Computed values

cubic ZrNiCuSn (F-43m, no. 216)
functional: r2SCAN meta-GGA
density: 8.71 g cm⁻³
E_compound − E_competing phases: 195 meV per atom
energy of cohesion: 4.74 eV per atom
density of states at the Fermi level: 0.35 per eV per atom

monoclinic BaTeI (C2/m, no. 12)
functional: r2SCAN meta-GGA
density: 5.41 g cm⁻³
E_compound − E_competing phases: -14 meV per atom
energy of cohesion: 3.63 eV per atom

PbI2 (Pmma)
functional: r2SCAN+rVV10
density: 5.95 g cm⁻³
E_compound − E_competing phases: 25 meV per atom
energy of cohesion: 2.71 eV per atom
experimental value: PbI2 (P-3m1): density = 6.2 g/cm³ (300 K), cohesive energy = 140.5 kcal/mol (298 K)

rhombohedral Na2MoO3(TeO3) (R3, no. 146)
functional: r2SCAN meta-GGA
density: 4.41 g cm⁻³
energy of cohesion: 4.54 eV per atom

Ta2Co2Si (Immm)
functional: DFT (PBE)
density: 12.15 g cm⁻³
E_compound − E_competing phases: 99 meV per atom
energy of cohesion: 6.62 eV per atom
density of states at the Fermi level: 0.85 per eV per atom

spinel CuRh2S4
functional: r2SCAN meta-GGA
density: 5.61 g cm⁻³
E_compound − E_competing phases: -46 meV per atom
energy of cohesion: 4.38 eV per atom
density of states at the Fermi level: 0.75 per eV per atom
experimental value: density = 5.48 g/cm³ (cuprorhodisite)

orthorhombic Pt3Ga2Al3Si (Imm2, no. 44)
functional: r2SCAN meta-GGA
density: 9.11 g cm⁻³
E_compound − E_competing phases: 8 meV per atom
energy of cohesion: 5.04 eV per atom
density of states at the Fermi level: 0.35 per eV per atom

trigonal ordered CuI0.5Br0.5 (P3m1, no. 156)
functional: r2SCAN+D4
density: 5.71 g cm⁻³
E_compound − E_competing phases: 42 meV per atom